Simulation summary

According to r2SCAN+rVV10, a surface Ga atom (bonded to 3 O, and to N of the adsorbate; 0.1 Å below the adsorbate-free surface's top heavy atom) beside intact adsorbed pyridine on bare β-Ga2O3(010) (coverage 0.73 per nm²) (remark: the surface is metastable, as it has a lower form) has a length of the shortest gallium–oxygen bond of 1.76 angstrom, a largest bonded Ga–O distance of 1.87 angstrom and a bond length between surface Ga and adsorbate N of 2.02 angstrom.